At the PBEsol+SOC level, Zn<sub>2</sub>Pt<sub>2</sub>Rh<sub>2</sub>VNb in No. 21 shows a magnetic moment per atom of 0.06 μB per atom. According to WC, WRuCoNi intermetallic in No. 47 (biaxially strained by +3% in the (001) plane, cell otherwise fixed) has a magnetic moment per atom of 0.18 μB per atom. At the PBEsol+SOC level, CuAu-I-type MnIr (+1.5% strain applied along the [001] axis) shows a magnetic moment per atom of 0.00 μB per atom. At the TASK level, magnesium manganese mercury sulfide (Mg<sub>3</sub>Mn<sub>2</sub>HgS<sub>6</sub>) in No. 156 (remark: not the ground state) shows a magnetic moment per atom of 0.83 μB per atom. According to DFT (LDA), V<sub>6</sub>CuAu intermetallic in No. 200 (remark: doubtful) has a magnetic moment per atom of 0.00 μB per atom. At the optB88-vdW level, MnSeTe in No. 156 shows a magnetic moment per atom of 1.01 μB per atom. Measurements on Co2FeGa (Heusler) find a saturation moment per atom of 1.26 μB. According to DFT-r2SCAN, Co<sub>2</sub>FeGa intermetallic in No. 123 has a magnetic moment per atom of 1.28 μB per atom. According to PBEsol+SOC, Ti<sub>3</sub>AuRh<sub>2</sub> intermetallic in No. 123 has a magnetic moment per atom of 0.13 μB per atom. According to rMS-RPBEl, Co<sub>6</sub>ZnGaSn<sub>4</sub> intermetallic in No. 191 has a magnetic moment per atom of 0.33 μB per atom. According to DFT-PBEsol, Ga<sub>3</sub>Ni<sub>3</sub>Co<sub>3</sub>ZrHf<sub>2</sub> in No. 44 has a magnetic moment per atom of 0.05 μB per atom. According to PBEsol+U, MnRb<sub>2</sub>F<sub>5</sub>Br in No. 107 has a magnetic moment per atom of 0.33 μB per atom. As measured, unstrained SrRuO3 (perovskite) has a saturation moment per atom of 0.32 μB (approximate, ground state). At the DFT-PBEsol level, SrRuO3 in I4/mcm (+1% biaxial strain in the (110) plane) shows a magnetic moment per atom of 0.33 μB per atom. According to DFT-PBEsol, paramontroseite VO<sub>2</sub> (-2% (001) biaxial strain) has a magnetic moment per atom of 0.33 μB per atom. According to r2SCAN+rVV10, TiFeCo<sub>3</sub>Au intermetallic in No. 160 (remark: doubtful) has a magnetic moment per atom of 1.11 μB per atom. At the AM05+SOC level, titanium bismuth telluride (TiBiTe<sub>2</sub>) in No. 187 shows a magnetic moment per atom of 0.07 μB per atom. At the mBEEF level, hexagonal CsVCl3 in P63/mmc (remark: not the ground state) shows a magnetic moment per atom of 0.60 μB per atom.